Computed values

With r2SCAN, we obtain for HgSc2Se2Te2 in C2 (+3% biaxial strain in the (001) plane) (remark: without LO-TO splitting) a highest zone-center phonon of 271 cm-1. With r2SCAN, we obtain for YAgSn$_{2}$S$_{4}$ in P2/m, no. 10 (+2% axial strain along [001] at fixed cross-section) an energy relative to the unstrained cell of 3.311 meV/atom and a uniaxial stress, positive in tension of 2.258 GPa.